DFT results

Calculations on KBaGaC6 (#164) with r2SCAN+rVV10 yield a magnetic moment of 0.00 μB per atom.
Calculations on Ag3Cd2Al3 (#156) with r²SCAN yield a magnetic moment of 0.00 μB per atom.
Calculations on CsNiPtGe2 (#5) with r²SCAN yield a magnetic moment of 0.00 μB per atom.
With r2SCAN+U+rVV10, we obtain for Co2O3 (#119) a magnetic moment of 0.00 μB per atom.
Calculations on Ca4SnSe2S3 (#63) with r²SCAN yield a magnetic moment of 0.00 μB per atom.
Calculations on SrGaAlSiO6 (P21/c) with r²SCAN yield a magnetic moment of 0.00 μB per atom.
Calculations on Ta9S (#129) with r2SCAN+D4 yield a magnetic moment of 0.00 μB per atom.
With r²SCAN, we obtain for ScAl7O12 (#146) a magnetic moment of 0.00 μB per atom.
With r²SCAN, we obtain for ZrGa2 (P63/mmc) a magnetic moment of 0.00 μB per atom.
Calculations on Pt2Cu5 (#12) with r²SCAN yield a magnetic moment of 0.00 μB per atom.
Calculations on La2VO5 (#62) with HSE06 (remark: the magnetic order is undecided) yield a magnetic moment of 0.00 μB per atom.
With HSE06, we obtain for K3SeF (#62) a magnetic moment of 0.00 μB per atom.
With PBEsol, we obtain for BaHf2N3 (P-3m1) a magnetic moment of 0.00 μB per atom.
Calculations on GaAl4P5 (P21) with r²SCAN yield a magnetic moment of 0.00 μB per atom.
Calculations on BaHfS3 (Pnma) with r2SCAN+rVV10 yield a magnetic moment of 0.00 μB per atom.
Calculations on Tl2CN2 (#139) with r2SCAN+rVV10 yield a magnetic moment of 0.00 μB per atom.
Calculations on Lu2Mg7Sn (#123) with r²SCAN yield a magnetic moment of 0.00 μB per atom.
With r2SCAN+D4, we obtain for GeSb4Te4 (#164) a magnetic moment of 0.00 μB per atom.
Calculations on La2ZnNiO6 (#14) with r2SCAN+U yield a magnetic moment of 0.00 μB per atom.
Calculations on Ba18Y11RhMo6O54 (#2) with r²SCAN yield a magnetic moment of 0.00 μB per atom.
Calculations on AlNbBr8 (Cmcm) with r2SCAN+rVV10 yield a magnetic moment of 0.00 μB per atom.
With r2SCANh, we obtain for Ti4Sn14IrAsO40 (P-1) a magnetic moment of 0.00 μB per atom.
With r²SCAN, we obtain for RbCaAu2As2 (P63/mmc) a magnetic moment of 0.00 μB per atom.
Calculations on Sr2Ag(BO3)2 (#12) with r²SCAN yield a magnetic moment of 0.00 μB per atom.